First-principles data

r2SCAN-D4//ωB97X-D3(BJ) gives the gas-phase dissociative electron attachment e⁻ + SeCl(OSiMe3) → Se(OSiMe3)⁻ + Cl (remark: not checked against measurements) a thermodynamic threshold (T = 0 K) of 0.74 eV.
ωB97M-V//ωB97X-D3(BJ) predicts that the gas-phase dissociative electron attachment e⁻ + Zr(OMe)3(OSiMe3) → Zr(OMe)3⁻ + OSiMe3 (remark: not checked against measurements) has a thermodynamic threshold (T = 0 K) of 5.43 eV.
B2GP-PLYP-D3(BJ)//ωB97X-D3(BJ) gives the gas-phase ion-pair dissociation e⁻ + SeH(NiPr2) → Se(NiPr2)⁺ + H⁻ + e⁻ (remark: not checked against measurements) a thermodynamic threshold (T = 0 K) of 9.17 eV.
PBE0-D3(BJ)//ωB97X-D3(BJ) predicts that the gas-phase dissociative electron attachment e⁻ + MnEt(CO)4 → Mn(CO)4 + C2H5⁻ (remark: not checked against measurements; the double hybrid and the other functionals disagree; a ground state's spin is unsure) has a thermodynamic threshold (T = 0 K) of 2.78 eV.
CCSD(T)//ωB97X-D3(BJ) predicts that the gas-phase ion-pair formation e⁻ + InH(NMe2)2 → In(NMe2)2⁺ + H⁻ + e⁻ (remark: not checked against measurements; a ground state's spin is unsure) has a thermodynamic threshold (T = 0 K) of 8.63 eV.
ωB97M-V//ωB97X-D3(BJ) predicts that the gas-phase dissociative ionization e⁻ + W(O)Et4 → W(O)Et3 + C2H5⁺ + 2 e⁻ (remark: not checked against measurements) has a thermodynamic threshold (T = 0 K) of 9.74 eV.
CCSD(T)//ωB97X-D3(BJ) predicts that elimination of neutral CO from Mo(CO)(NH3) upon dissociative electron attachment in the gas phase, leaving Mo(NH3)⁻ as loosely associated pieces (remark: not checked against measurements) has a thermodynamic threshold (T = 0 K) of 0.62 eV.
r2SCAN-D4//ωB97X-D3(BJ) gives the gas-phase ion-pair formation e⁻ + Cr(CO)4(PMe3) → Cr(CO)3(PMe3)⁻ + CO⁺ + e⁻ (remark: not checked against measurements; a ground state's spin is unsure) a thermodynamic threshold (T = 0 K) of 14.60 eV.
ωB97M-V//ωB97X-D3(BJ) gives the gas-phase dissociative ionization e⁻ + CoCp(CO)(SMe2) → Co(CO)(SMe2) + Cp⁺ + 2 e⁻ (remark: not checked against measurements; the double hybrid and the other functionals disagree; a ground state's spin is unsure) a thermodynamic threshold (T = 0 K) of 11.37 eV.
r2SCAN-D4//ωB97X-D3(BJ) predicts that the gas-phase dissociative ionization e⁻ + SbCl2(OtBu) → SbCl2 + OtBu⁺ (rearranged) + 2 e⁻ (remark: not checked against measurements) has a thermodynamic threshold (T = 0 K) of 8.87 eV.
B2GP-PLYP-D3(BJ)//ωB97X-D3(BJ) gives the gas-phase ion-pair formation e⁻ + Y(NH2)(NMe2)2 → Y(NH2)(NMe2)⁺ + NMe2⁻ + e⁻ (remark: not checked against measurements) a thermodynamic threshold (T = 0 K) of 8.45 eV.
PBE0-D3(BJ)//ωB97X-D3(BJ) gives the gas-phase dissociative ionization e⁻ + Hf(vinyl)(NMe2)3 → Hf(vinyl)(NMe2)2⁺ + NMe2 + 2 e⁻ (remark: not checked against measurements) a thermodynamic threshold (T = 0 K) of 9.43 eV.